Within PBE0-D3(BJ), the gas-phase reaction ReCp(CO)2(NH3) → ReCp(CO)(NH3) + CO (remark: not checked against measurements) is found to have a bond dissociation enthalpy (BDE) at 298 K of 290.1 kJ/mol and an entropy change of the reaction at 298 K and 1 bar of 162 J/(mol K).
the gas-phase reaction B(OtBu)3 → B(OtBu)2 + OtBu was studied in ωB97M-V//PBE0-D3(BJ) (remark: not checked against measurements), where its bond dissociation enthalpy (BDE) at 298 K equals 562.9 kJ/mol, its reaction Gibbs free energy at 298 K and 1 bar equals 498 kJ/mol, its reaction Gibbs free energy at 500 K and 1 bar equals 451 kJ/mol and its reaction Gibbs free energy at 700 K and 1 bar equals 405 kJ/mol.
the gas-phase reaction GaHEt2 → GaEt2 + H was studied in CCSD(T)//PBE0-D3(BJ) (remark: not checked against measurements), where its bond dissociation enthalpy (BDE) at 298 K equals 338.7 kJ/mol.
the gas-phase reaction AlMe2Cl(AsH3) → AlMe2Cl + AsH3 was studied in CCSD(T)//PBE0-D3(BJ), where its bond dissociation enthalpy (BDE) at 298 K equals 35.8 kJ/mol.